Simulation summary

| formula | system | method | remark | bond length averaged over the stretching bonds [Å] |
|---|---|---|---|---|
| SiO$_{2}$(101) (α-cristobalite, 4.9 single silanols/nm²) | band of the O-H stretch of hydrogen-bonded OH bonded to Si (one mode per cell) at the reacting site after the step O-MoOCl3* + H2O → O-MoOCl2(OH)* + HCl (earlier: MoOCl4 binds at O-H and loses Cl as HCl), 1.6 nm² cell | rev-vdW-DF2 | the product may have lower forms | 0.987 |